Pnna GeAsSe(001) on I41/a CaWO4(001) by r2SCAN+rVV10 -> ideal work of separation (W_sep) 0.335 J m-2, shortest nearest-neighbor distance across the interface 3.07 Å, potential step due to the interface dipole -0.264 eV
Au (111)/ZnAs (100) by r2SCAN+rVV10 (remark: this method failed a lab check: work of separation) -> ideal work of separation (W_sep) 1.26 J m-2
LiZnP (110)/PbSe (100) by r2SCAN+rVV10 -> ideal work of separation (W_sep) 0.460 J m-2, shortest nearest-neighbor distance across the interface 2.52 Å, potential step due to the interface dipole 0.104 eV
cubic C (100)/FeP2 (101) by r2SCAN+rVV10 -> ideal work of separation (W_sep) 4.79 J m-2, shortest nearest-neighbor distance across the interface 1.82 Å
ScRh3 (110)/α-W (110) by r2SCAN+rVV10 -> ideal work of separation (W_sep) 5.36 J m-2, shortest nearest-neighbor distance across the interface 2.44 Å, contact potential difference -0.530 eV
P63/mmc Zr(10-10) on I4/mmm ZrH2(112), fit 3 by r2SCAN+rVV10 -> ideal work of separation (W_sep) 3.67 J m-2, shortest nearest-neighbor distance across the interface 2.14 Å, contact potential difference 0.662 eV
CrI3 (0001)/WSe2 (0001) by r2SCAN+rVV10 -> ideal work of separation (W_sep) 0.278 J m-2, shortest nearest-neighbor distance across the interface 3.79 Å, potential step due to the interface dipole -0.0321 eV
MnTiO3 (0001)/CaCO3 (0001) by r2SCAN+rVV10 -> ideal work of separation (W_sep) 1.44 J m-2, shortest nearest-neighbor distance across the interface 2.29 Å, potential step due to the interface dipole 1.51 eV
Pm-3m Ca3BiN(110) on P3221 SiO2(01-11) by r2SCAN+rVV10 -> ideal work of separation (W_sep) 1.18 J m-2, shortest nearest-neighbor distance across the interface 2.21 Å, potential step due to the interface dipole -2.00 eV
Pt (100)/CaTe (100) by r2SCAN+rVV10 (remark: this method failed a lab check: work of separation) -> ideal work of separation (W_sep) 2.07 J m-2
PbSe (100)/ZnSe (110) by r2SCAN+rVV10 -> ideal work of separation (W_sep) 0.307 J m-2, shortest nearest-neighbor distance across the interface 2.50 Å, potential step due to the interface dipole -0.587 eV
In2O3 (0001) (corundum structure)–Pt (001) interface by r2SCAN+rVV10 (remark: this method failed a lab check: a work of adhesion's change between two substrates) -> separation work 1.86 J m-2, adhesion work (no more than twice the surface energy of the metal) 1.86 J m-2, Young's contact angle 105 deg